silver aluminum sulfide [P3m1, #156] | PET-OMAD-S (machine-learned potential) | G_VRH 25.77 GPa | Young's modulus E in the Hill approximation 70.24 GPa | single-crystal elastic constant C11 123.0 GPa | single-crystal elastic constant C12 57.26 GPa | single-crystal elastic constant C13 58.35 GPa | single-crystal elastic constant C33 188.8 GPa
LiCu3Cl4 [I-42m, #121] | DFT-HSE06 | calculated energy band gap 3.0 eV
Rb4PbBr6 [R-3c, #167] | DFT-HSE06 | calculated max. energy gap near E_F 4.835 eV | calculated E_LUMO − E_HOMO 4.835 eV
Ti2Ru [Cmcm, #63], (010)-oriented surface, 6.6 Å thick | BEEF-vdW | workfunction 4.5 eV
Rb2K2BeAs2 [R-3m] | r²SCAN+D4+SOC | m_e* 0.28 mₑ
Ga4AlIn5P4Sb6 [Cm] | DFT-r2SCAN (remark: doubtful: the gap is so narrow that the bands may be inverted) | hole eff. mass (directional harmonic avg.) 0.104 mₑ
ScNi2Sb [Fm-3m], Ga substituting for Sb, 1 in 8 | WC (remark: doubtful: it includes the strain energy of another functional's geometry) | ΔE_sub -0.1 eV
ZrCuGa [F-43m, #216], (110)-oriented surface, 6.3 Å thick | PET-OMAD-S (machine-learned potential) | surface energy σ 1.9 J m⁻²
NiAlS2 [I-42d, #122], (110)-oriented surface, 3.7 Å thick | DFT-r2SCAN | net spin moment 0.2 μB per atom
Tl3Cd2I7 [Pbam, #55], (010)-oriented surface, 7.4 Å thick | DFT-r2SCAN | ionization energy 6.0 eV
CuGe2P3 [Cc, #9], (010)-oriented surface, 17.0 Å thick | DFT-r2SCAN | surface energy σ 0.9 J m⁻²
Fr2RbLuF6 [Fm-3m, #225], (110)-oriented surface, 6.8 Å thick | DFT-PBEsol | calculated minimum direct band gap 4.596 eV
CaTe3O8 [C2/c] | DFT-PBEsol | heat of formation -1.5 eV atom⁻¹
LaIrSiN [P4/nmm], Sb substituting for Ir, 1 in 8 | rev-vdW-DF2 | DOS within ~0.4 eV of E_F 0.315 states/eV per atom
PdSe6I2 [P-1, #2] | PET-OMat-S+D3(BJ) (machine-learned potential) (remark: doubtful: it relaxed to a cell whose proportions differ from the given one's by over 8%) | bulk modulus B 23 GPa
Sc5In2AlN8 [C222], neutral Sc vacancy (site 4 of 4), 48-atom cell | DFT-r2SCAN | average outward displacement of the defect's nearest neighbors 0.128 angstrom | maximum host-atom displacement Δr_max 0.150 angstrom